Simulation summary

DFT (r2SCAN) run on Na3VO4·3H2O (space group R3) finished: O–H nearest-neighbor distance = 0.99 Å, V–O nearest-neighbor distance = 1.70 Å, Na–O nearest-neighbor distance = 2.29 Å
r2SCAN+U run on Ca3Mo2Si3O12 (space group Ia-3d) finished: Si–O nearest-neighbor distance = 1.64 Å, Mo–O nearest-neighbor distance = 2.12 Å, Ca–O nearest-neighbor distance = 2.41 Å
DFT (r2SCAN) run on inverse spinel CuGa2O4 (space group Imma) finished: Ga–O nearest-neighbor distance = 1.86 Å, Cu–O nearest-neighbor distance = 1.97 Å
DFT (r2SCAN) run on ferroelectric Sn2P2S6 finished: P–S nearest-neighbor distance = 2.01 Å, Sn–S nearest-neighbor distance = 2.67 Å
r2SCAN+rVV10 run on ordered GeTe0.8Se0.2 (space group C2/m) finished: Ge–Se nearest-neighbor distance = 2.86 Å, Ge–Te nearest-neighbor distance = 2.93 Å
DFT (r2SCAN) run on HfGeF6 (space group Fm-3m) finished: Hf–F nearest-neighbor distance = 2.00 Å, Ge–F nearest-neighbor distance = 2.24 Å
r2SCAN+U run on ZnMnTi2O6 (space group R3) finished: Ti–O nearest-neighbor distance = 1.87 Å, Zn–O nearest-neighbor distance = 2.03 Å, Mn–O nearest-neighbor distance = 2.10 Å
DFT (r2SCAN) run on Pb2TmSbO6 (space group R-3) finished: Sb–O nearest-neighbor distance = 1.99 Å, Tm–O nearest-neighbor distance = 2.20 Å, Pb–O nearest-neighbor distance = 2.60 Å